At the ωB97M-V//ωB97X-D3(BJ) level, the gas-phase electron-impact dissociative ionization e + CHClI<sub>2</sub> → CHI<sub>2</sub>⁺ + Cl + 2e shows a thermodynamic threshold energy at 0 K of 10.97 eV.
According to ωB97M-V//ωB97X-D3(BJ), the gas-phase oxidative addition Ru(cod)(CO)2 + NH3 → RuH(NH2)(cod)(CO)2 (cod: 1,5-cyclooctadiene) (remark: this method missed its lab check on transition metals' reaction enthalpies) has an enthalpy of reaction at 298 K of -10.5 kJ/mol, a reaction Gibbs energy Δ<sub>r</sub>G at 100 °C and 1 bar of 49.8 kJ/mol, a reaction Gibbs energy Δ<sub>r</sub>G at 200 °C and 1 bar of 65.7 kJ/mol, a reaction Gibbs energy Δ<sub>r</sub>G at 300 °C and 1 bar of 81.4 kJ/mol and a reaction Gibbs energy Δ<sub>r</sub>G at 400 °C and 1 bar of 96.9 kJ/mol.
According to r²SCAN on HSE06 geometries, the Zn<sub>Si</sub>–N<sub>Si</sub> pair in c-silicon (charge 0, spin 1/2, about Cs symmetry, nucleus: Si with 4 Si at 2.36 to 2.38 Å, 3.86 Å from the atom with the most spin, mean of 2 alike) has a spin-up minus spin-down electron count in the atom's Voronoi cell of 0.029 electrons.
According to transition-state theory on rev-vdW-DF2//r²SCAN+rVV10, bis(ethylcyclopentadienyl)ruthenium adsorbed on a full inhibitor layer of hexanethiol (bound by HexSH → C6H13S* + ½ H2; 5.6 per nm²) on bare TiN(100) (1.78 nm² cell, gas at 10 Pa) (remark: not checked against measurements; its electronic state is in doubt; with estimated vibrations) has a lg θ<sub>eq</sub> for molecular adsorption at 250 °C, with no reactions considered of -11.1.
At the CCSD(T)//ωB97X-D3(BJ) level, the gas-phase addition MoO2I2 + NH3 → Mo(NH2O)(OH)I2 (remark: not checked against measurements; part of the path wasn't followed, so the barrier may be higher; its basis overbinds saddles with such heavy atoms, so the barrier is probably too low) shows an enthalpy of the activated complex at 298 K relative to the separated-reactant asymptote (triplet route, elementary step 1 of 2) of 299.1 kJ/mol.
According to rev-vdW-DF2, W_Co in CoSi(100) (Co/Si-terminated, site depth 0.1 Å) has a signed vertical distance of W above the clean slab's top atoms of 0.32 angstrom, an off-centre displacement of the tungsten atom of 0.38 angstrom, a W–Si nearest-neighbour distance of 2.43 angstrom, a W–Co nearest-neighbour distance of 2.84 angstrom, an AIM atomic charge q_W of -0.02 e and a maximum host-atom displacement of 0.13 angstrom.
At the RPBE-D3//r²SCAN+rVV10 level, SiMe4 adsorbed on hydroxylated bixbyite Y2O3(111), with 3.1 bridging OH per nm² (undissociated, 0.52 molecules/nm²) (remark: not checked against measurements) shows an adsorption energy (negative if bound) of -0.63 eV.
At the detailed balance with unit sticking on rev-vdW-DF2 level, the cyclo-C(CH<sub>2</sub>CH<sub>3</sub>)CH<sub>2</sub>CH<sub>2</sub>CH<sub>2</sub>CH adsorption structure on Rh(111) (remark: this method missed its lab check on binding energies) shows a log10(k<sub>d</sub>/s⁻¹) for desorption at 200 °C of 2.6, a log10(k<sub>d</sub>/s⁻¹) for desorption at 300 °C of 5.3 and a log10(k<sub>d</sub>/s⁻¹) for desorption at 400 °C of 7.1.
According to DFT (LDA), wurtzite GaN with a Sc cation site fraction of 33.3% and every dopant column along c fully occupied (fully relaxed Ga<sub>32</sub>Sc<sub>16</sub>N<sub>48</sub> supercell) (remark: the same calculation in HSE06 missed its lab check) has a computed band-gap energy (counting any defect levels) of 2.7 eV.
According to scalar-relativistic ωB97M-V, the Li–Ta pair (neutral atoms, isolated) (lowest electronic state found, relative to the separated-atom limit) (remark: not checked against measurements; lacks spin-orbit coupling, which matters here) has an interaction energy at a separation of 1.3 Å of 8.093 eV, an interaction energy at a separation of 1.4 Å of 5.532 eV, an interaction energy at a separation of 1.5 Å of 3.937 eV, an interaction energy at a separation of 1.6 Å of 2.917 eV, an interaction energy at a separation of 1.8 Å of 1.210 eV and an interaction energy at a separation of 2 Å of 0.058 eV.
At the DD-PBE0 on HSE06 geometries level, As on Si's site next to F on O's site in α-quartz SiO2 (P3221) (charge -1, spin 1/2, about C1 symmetry) (remark: this charge is never the stable one) shows a spin population summed over all As atoms of 0.70 electrons, a spin population summed over all F atoms of 0.03 electrons, a spin population summed over all O atoms of 0.26 electrons and a spin population summed over all Si atoms of 0.01 electrons.
At the LAK on r²SCAN geometries level, an O atom (bonded to 1 Ga and 2 Zn; 2.59 Å from the defect) at interstitial H (charge -1; as a hydroxyl; nearest metals Ga at 2.3 Å, Zn at 2.6 Å, Ga at 2.7 Å, Zn at 2.9 Å and Zn at 3.3 Å) in amorphous 1:3:2 indium-gallium-zinc oxide (remark: such values missed their lab check; a learned potential made the glass; metals trap two of the electrons, and in HSE06 such forms are almost never as stable as charge +1) shows a ¹⁷O NMR quadrupolar coupling parameter C_Q of 4.70 MHz.
At the DFT (r2SCAN) level, bcc Mo Σ5 (210)[001] symmetrical tilt grain boundary with Mn impurity (one segregated atom for every 0.89 nm² of boundary) (remark: only its sign was checked against measurements; the fracture surfaces are metastable) shows a Rice-Wang embrittlement energy per solute atom, signed negative for embrittlers and positive for cohesion enhancers, solute not redistributed after cleavage of -0.79 eV and a solute-induced change in work of separation, without solute migration to a more stable surface site of -0.14 J m-2.
At the TASK level, an O vacancy with added H near the interface of amorphous HfO2 on amorphous InGaZnO4 (1.0 Å into the amorphous InGaZnO4 from interface 1) (remark: one site in one model; one charge is only metastable; the glass itself may hold the carrier; the passivant doesn't stay bonded at the defect; includes a wider rearrangement of the stack; its depth differs with its charge; the same calculation in HSE06 missed its lab check) shows a +1/-1 trap level above the valence band edge of amorphous InGaZnO<sub>4</sub> of 3.06 eV.
According to DFT (r2SCAN), θ-CuAl2 symmetric tilt grain boundary (101)[010] with substitutional Cl on Al sites (4.34 at/nm² of solute) (remark: a lower structure of the clean boundary exists) has a minimum Cl-Al distance of 2.46 angstrom, a minimum Cl-Cu distance of 2.78 angstrom, a Q<sub>Bader</sub> of solute Cl of -1.04 e and an extra boundary-normal displacement of the grains compared with the clean boundary (positive = expansion) of 0.26 angstrom.
According to B2GP-PLYP-D3(BJ)//ωB97X-D3(BJ), gaseous OsO3F (name: fluorotrioxoosmium) (remark: not checked against measurements; spin-contaminated) has an anion vertical electron detachment energy (VEDE) of 4.66 eV.
According to DFT (r2SCAN), Sb<sub>Zn</sub> in zincite (zinc oxide) (ground-state configuration in each charge state) (remark: not checked against measurements) has a relaxation volume ΔV<sub>rel</sub> of the +3 charge state, Fermi energy at the valence band edge of 20.7 Å^3, a relaxation volume ΔV<sub>rel</sub> of the +3 charge state, Fermi energy at the conduction band edge of 25.6 Å^3, a dE_f/dε_∥ ((001) biaxial strain, tension positive, charge state +3, E<sub>F</sub> = E<sub>VBM</sub>) of -290 meV/% and a strain sensitivity of the charged-state formation energy at the VBM, q = +3, uniaxial tensile stress along [100], signed per unit tensile strain of -76 meV/%.
According to PBEsol + defect scattering theory, Ni<sub>Si</sub> in TiSi<sub>2</sub> (titanium disilicide) (Cmcm) (Si 4c site with nearest-neighbor Si at 2.38 Å) (remark: not checked against measurements) has a direction-averaged residual resistivity per atomic percent in the dilute limit of 42.3 μΩ cm per at.%.
At the optB88-vdW//rev-vdW-DF2 level, an adlayer of OH on Si-terminated MnP-type RhSi(011) (axes b < a < c) (1.58 nm² cell) (remark: not checked against measurements; the surface itself rearranges; lies above a mixture of thinner and denser layers in rev-vdW-DF2) shows an average formation energy per adsorbate with respect to H<sub>2</sub>O and H<sub>2</sub> gases, 6.3 adsorbates/nm² of -1.10 eV, an average formation energy per adsorbate with respect to H<sub>2</sub>O and H<sub>2</sub> gases, 7.6 adsorbates/nm² of -0.99 eV, an average formation energy per adsorbate with respect to H<sub>2</sub>O and H<sub>2</sub> gases, 10.1 adsorbates/nm² of -0.82 eV and an average formation energy per adsorbate with respect to H<sub>2</sub>O and H<sub>2</sub> gases, 12.6 adsorbates/nm² of -0.71 eV.
At the B2GP-PLYP-D3(BJ)//ωB97X-D3(BJ) level, the gas-phase dissociative ionization e⁻ + SiMe3(dmae) → SiMe2(dmae) + CH3⁺ + 2 e⁻ (dmae: 2-dimethylaminoethoxo) (remark: not checked against measurements) shows a thermodynamic threshold energy at 0 K of 13.62 eV.
According to r²SCAN+rVV10 on rescaled rev-vdW-DF2 geometries, Al in place of one Si atom 4.5 Å below the Si-terminated hexagonal MoSi2(10-11) surface (remark: the same calculation in rev-vdW-DF2 missed its lab check on pure metals) has an energy to replace one silicon atom with aluminum using the elemental solids as reservoirs of 0.05 eV.
According to r²SCAN + transition-state theory with r²SCAN vibrations, YAl<sub>3</sub> (P6<sub>3</sub>/mmc) (0.2 atomic percent excess yttrium) (remark: this method missed its lab check on diffusion in compounds; a lower path may exist) has an Arrhenius activation energy of the c-axis mass-transport diffusion coefficient of Y (not the tracer coefficient) at 300 °C of 1.49 eV, a log₁₀(D<sub>c</sub> / cm² s⁻¹) for net Y transport at 100 °C (non-tracer) of -24.7, a log₁₀(D<sub>c</sub> / cm² s⁻¹) for net Y transport at 300 °C (non-tracer) of -17.6, a log₁₀(D<sub>c</sub> / cm² s⁻¹) for net Y transport at 400 °C (non-tracer) of -15.6, a D<sub>0</sub> of Y for net transport (not tracer), ∥ c of 3e-05 cm²/s and a V<sub>a</sub> of D_Y parallel to the c-axis (net-transport diffusivity, not tracer) of 0.31 atomic volumes.
At the r²SCAN-D4//ωB97X-D3(BJ) level, the gas-phase electron-impact dissociative ionization e + PtBr<sub>2</sub> → PtBr⁺ + Br + 2e (remark: not checked against measurements) shows a thermodynamic threshold energy at 0 K of 12.80 eV.
According to r²SCAN molecular dynamics, one impact of a neutral 8 eV He atom on bare W(100) slab (θ = 0° from the surface normal, impact parameter b = 1.45 Å (W, top layer) and 1.35 Å (W, depth 1.5 Å), T<sub>slab</sub> = 0 K, depth = 0 at the topmost host atom, negative above) (remark: one trajectory, not a mean) has an E<sub>k</sub>(projectile) at t = 18.9 fs of 3.64 eV, an E<sub>k</sub>(projectile) at t = 24.3 fs of 2.06 eV, an E<sub>k</sub>(projectile) at t = 56.8 fs of 0.14 eV, an E<sub>k</sub>(projectile) at t = 87.4 fs of 2.70 eV, an E<sub>k</sub>(projectile) at t = 102.3 fs of 4.16 eV and an E<sub>k</sub>(projectile) at t = 111.4 fs of 4.25 eV.